B12GeC2 (space group Cm)
functional: GGA-PBEsol
remark: doubtful: the cell and its end members may not have kept one structure
enthalpy of mixing ΔH<sub>mix</sub> from the Cm end members B<sub>4</sub>C and B<sub>4</sub>Ge: -37.42 meV per atom